DFT results

formula	symmetry	theory	shear modulus [GPa]	Young's modulus [GPa]
Ti2W	C2/m	r2SCAN	50	136
Li3MgMnN3	R-3	r2SCAN	34	90
Mg2CdWO6	P2_1, no. 4	r2SCAN	75	194
Pb2CdTeO6	C2/c	r²SCAN+rVV10	40	109
Sr2Au17	R-3m, no. 166	r²SCAN+rVV10	20	58
AuMo6Se8	R-3, no. 148	r2SCAN	16	44
Y2CTe	P6_3/mmc, no. 194	r2SCAN	62	151
ordered Cd0.2Zn0.8Te	P3m1, no. 156	r²SCAN+rVV10	21	56